compound, symmetry, system, theory, result, experiment
antifluorite lithia, -, -, PBEsol+SOC, calculated width of the largest electronic gap close to E_F 4.861 eV; calculated HOMO-LUMO gap 4.861 eV, band gap 8.0 eV (single crystal)
Al4PAs2Sb, No. 38, "Te_As center, 1 out of 12", r2SCAN, "a-axis length 4.084 Å; unit cell dimension b 8.168 Å; length of lattice vector c 11.54 Å; ⟨d_NN⟩ (dopant site, 4-fold coordination) 2.719 Å; relative change in volume per atom 1.041 %", -